DFT results

* Ca2PdTiO6 (R3, rhombohedral): r2SCAN (remark: without LO-TO splitting) highest-frequency Γ mode without LO–TO splitting 645 cm-1
* Na3Cu3O2Te (R-3m, rhombohedral): r2SCAN (remark: without LO-TO splitting) highest-frequency Γ mode without LO–TO splitting 463 cm-1
* K3AuTe2 (R-3c, rhombohedral): r2SCAN+rVV10 (remark: without LO-TO splitting) highest-frequency Γ mode without LO–TO splitting 195 cm-1
* BaZnOS (Cmcm, orthorhombic): r2SCAN+rVV10 (remark: without LO-TO splitting) highest-frequency Γ mode without LO–TO splitting 615 cm-1
* LiCa2LuSe4 (Cmmm): r2SCAN+rVV10 (remark: without LO-TO splitting) highest-frequency Γ mode without LO–TO splitting 264 cm-1
* AlOCl (Pmmn, orthorhombic): r2SCAN+D4 (remark: without LO-TO splitting) highest-frequency Γ mode without LO–TO splitting 818 cm-1
* Li4HgP2 (Immm, orthorhombic): r2SCAN+rVV10 (remark: without LO-TO splitting) highest-frequency Γ mode without LO–TO splitting 485 cm-1
* AgSnCl3 (R3c, rhombohedral): r2SCAN+rVV10 (remark: without LO-TO splitting) highest-frequency Γ mode without LO–TO splitting 247 cm-1
* Th2Si(P2O7)3 (P21/m): r2SCAN (remark: without LO-TO splitting) highest-frequency Γ mode without LO–TO splitting 1283 cm-1
* Tl2ZnBr4 (Pnma): r2SCAN+rVV10 (remark: without LO-TO splitting) highest-frequency Γ mode without LO–TO splitting 237 cm-1
* CsAgZrS3 (Cmcm, orthorhombic): r2SCAN (remark: without LO-TO splitting) highest-frequency Γ mode without LO–TO splitting 315 cm-1
* Rb2NaInF6 (Fm-3m): r2SCAN (remark: without LO-TO splitting) highest-frequency Γ mode without LO–TO splitting 514 cm-1
* SbBO3 (Cc, monoclinic): r2SCAN (remark: without LO-TO splitting) highest-frequency Γ mode without LO–TO splitting 1330 cm-1
* RbBr3 (R-3m, rhombohedral): r2SCAN+rVV10 (remark: without LO-TO splitting) highest-frequency Γ mode without LO–TO splitting 174 cm-1
* NaScF4 (Cc, monoclinic): r2SCAN (remark: without LO-TO splitting) highest-frequency Γ mode without LO–TO splitting 546 cm-1
* CsCaTaO4 (P4/nmm): r2SCAN (remark: without LO-TO splitting) highest-frequency Γ mode without LO–TO splitting 778 cm-1